Within DFT (r2SCAN), LaPtSn2 in Immm, no. 71 is found to have a total magnetic moment per atom of 0.0 μB/atom. Within r2SCAN+rVV10, Ba3PtO4 in P4/mbm is found to have a formation energy from the elements of -2.3 eV/atom. Within DFT (r2SCAN), the (01-18) ScTi3N4 surface in R-3m, no. 166 is found to have a surface energy σ of 1.5 J m⁻². Y2Al3 in Immm, no. 71 was studied in DFT (r2SCAN), where its volumetric mass density equals 3.77 g/cm³, its energy relative to the most stable decomposition products equals 71 meV per atom, its crystal binding energy relative to isolated atoms equals 4.27 eV/atom and its electronic density of states at the Fermi level N(E_F) equals 0.58 per eV per atom. The (110) surface of Ti4ZnBi2 in I4/mcm was studied in r2SCAN+rVV10, where its surface energy σ equals 1.1 J m⁻². BaMg2S3 in C2/m was studied in hybrid DFT (HSE06), where its calculated band-gap energy equals 2.9 eV. Within r2SCAN (on a learned potential's structures, which DFT didn't relax again where its forces were small, with any size correction from that potential's own relaxations), ordered Hf0.25Zr0.75O2 in I-42m, no. 121 is found to have a 3D migration barrier of interstitial H of 0.456 eV. Within r2SCAN+rVV10, Na2TiTeO6 in R3, no. 146 is found to have an average volume per atom of 12 Å^3/atom.